WTiSn₂S₈ (space group C2/m), neutral sulfur self-interstitial, 24-atom cell by DFT (PBEsol) (remark: doubtful: the cell's symmetry or starting geometry may have kept it from a lower structure) → density of states within about 0.4 eV of the Fermi energy 0.425 states/eV per atom